Formula, System, Functional, Reacting Hf-I distance at the transition state [Å], Reacting Hf-W distance at the transition state [Å], Reacting I-W distance at the transition state [Å]
bare W(110) surface, "reaction HfI4 → HfI3* + I* at a full inhibitor layer of aniline (bound by aniline → C6H6N* + ½ H2; 2.7 per nm²), 1.48 nm² surface unit cell", r²SCAN+rVV10, 3.18, 4.59, 3.89